We ran harmonic transition-state theory on RPBE//rev-vdW-DF2 on the dissociation of adsorbed cyclopentadienylaluminium dichloride into adsorbed AlCl2 and adsorbed cyclopentadienyl on the (110) surface of Al/Co-terminated CoAl (remark: an adsorbate's ring lies on the surface, and has nearly left its metal; may include the slab's own magnetism) and found that its log10 of the forward rate constant in s⁻¹ (200 °C) is 9.2, its log10 of the forward rate constant in s⁻¹ (300 °C) is 10.0 and its log10 of the forward rate constant in s⁻¹ (400 °C) is 10.6.
We ran harmonic transition-state theory on rev-vdW-DF2 on the reaction HfCpCl* → Hf(Cp)* + Cl* on Hf/N-terminated HfN(100) (remark: this method missed its lab check on barriers) and found that its log10 of the forward rate constant in s⁻¹ (200 °C) is 0.3, its log10 of the forward rate constant in s⁻¹ (300 °C) is 2.5, its log10 of the forward rate constant in s⁻¹ (400 °C) is 4.1 and its log10 of the backward rate constant in s⁻¹ (300 °C, per site at unit coverages) is 8.7.